Simulation summary

PBEsol predicts that interstitial hydrogen at the Σ = 9 (221)[11̄0] symmetrical tilt grain boundary in RuAl with the CsCl structure (solute coverage of one atom per 0.80 nm²) (remark: not checked against measurements) has a most negative segregation energy from an interstitial site in bulk RuAl (negative if segregation is favoured) of -0.43 eV.